formula & symmetry & theory & formation energy [eV per atom] \\
\hline
Cd$_{14}$O$_{25}$B$_8$ & P1, No. 1 & r²SCAN & -1.8 \\
CoZn$_2$Al$_4$ intermetallic & Cmcm, No. 63 & r²SCAN & -0.2 \\